Calculated properties

rev-vdW-DF2 predicts that the reaction MoO2(acac)* → MoO(acac)* + O* on Mo(321) (acac: acetylacetonate) has a dTS(Mo-O), breaking bond of 2.62 Å, a magnitude of the imaginary vibrational wavenumber at the saddle point, slab kept rigid of 139 1/cm, a net QTAIM charge on the adsorbate in the transition state of -2.73 e and a zero-point energy contribution to the forward activation barrier of -0.02 eV.